Calculated properties

Calculations on Sr2CuCoO6 in P4/mmm, tetragonal with GGA-PBEsol yield a DOS within ~0.2 eV of E_F of 0.651 states/eV per atom, a degree of spin polarisation around E_F of -62.45 % and a maximum atom-resolved spin moment of 1.852 μ_B.